First-principles data

Crystal & Symmetry & Case & Functional & Remark & Formation energy E_f [eV] \\
\hline
tetragonal TaVW4 & No. 123 & neutral Ta on the W site (next to 4 Ta, 1 V and 9 W), 24-atom cell, from the pure elements & PBEsol & - & 0.2 \\
triclinic CuTe2Se2 & No. 2 & neutral Se on the Te site, 30-atom cell, from the pure elements & LDA & doubtful: it includes the strain energy of another functional's geometry & 0.1 \\
rhombohedral InSnI3 & No. 148 & neutral In vacancy, 30-atom cell, from the pure elements & LDA & doubtful: it relaxed to a cell whose proportions differ from the given one's by over 8% & 0.8 \\
monoclinic MgGa5 & No. 12 & neutral Mg on the Ga site (site 1 of 3), 36-atom cell, Mg-rich & r²SCAN & - & -0.3 \\
ordered InTe0.5Se0.5 & - & neutral Te on the Se site in a sheet, 36-atom cell, from the pure elements & HSE06 & doubtful: it includes the strain energy of another functional's geometry & 0.3 \\
NaYO2 & C2/c & neutral O vacancy (6-fold site), 32-atom cell, from the pure elements & r²SCAN & - & 7.1 \\
monoclinic In2Al4P5Sb & No. 8 & neutral Al vacancy (site 2 of 4), 36-atom cell, from the pure elements & HSE06 & doubtful: it includes the strain energy of another functional's geometry & 4.7 \\
trigonal ordered Hf0.8Zr0.2S1.8Se0.2 & No. 156 & neutral Hf self-interstitial, 60-atom cell, from the pure elements & rMS-RPBEl & doubtful: it includes the strain energy of another functional's geometry & -0.8 \\
orthorhombic ordered In0.25Ga0.75Sb & No. 25 & neutral Sb vacancy (next to 4 Ga), 32-atom cell, from the pure elements & r²SCAN & doubtful: the cell's symmetry or starting geometry may have kept it from a lower structure & 3.7 \\
triclinic AgCuS6 & No. 2 & neutral S vacancy (next to 2 Cu and 1 S), 32-atom cell, from the pure elements & r²SCAN & doubtful: it includes the strain energy of another functional's geometry & 0.4 \\
Y6Ge2Se3S & P-1 & neutral Se vacancy (site 2 of 2), 36-atom cell, from the pure elements & MACE-MPA-0 (machine-learned potential) & - & 4.2 \\
hexagonal NbFeB4 & No. 191 & neutral O in an interstitial position, 24-atom cell, from the pure elements & HSE06 & doubtful: it includes the strain energy of another functional's geometry & 4.2 \\
monoclinic CsBiO2 & No. 15 & neutral O vacancy, 32-atom cell, from the pure elements & HSE06 & - & 3.1 \\
trigonal ordered InTe0.125S0.25Se0.625 & No. 156 & neutral Se vacancy (site 5 of 5), 48-atom cell, from the pure elements & PET-OMat-S+D3(BJ) (machine-learned potential) & - & 2.2 \\
NiAs-type MgSe & P63/mmc & neutral Se vacancy, 36-atom cell, Se-rich & r²SCAN & - & 4.6 \\
tetragonal Co9Se8 & No. 139 & neutral Se vacancy (4-fold site), 34-atom cell, Se-rich & PBEsol & - & 4.3 \\